First-principles data

| compound | space group | functional | theoretical energy gap [eV] | measured |
|---|---|---|---|---|
| Cs(H2SeO3)(HSeO3) | P1 | DD-r²SCANH with spin-orbit coupling | 7.5 | Cs(H2SeO3)(HSeO3) (P-1): optical gap 4.77 eV (single crystal, 293 K, optical absorption edge) |